[HSE] BaPbCr2O8 [I-4]: ΔH_mix relative to BaCrO4 (I41/a) and PbCrO4 (I41/a) = 6.467 meV/atom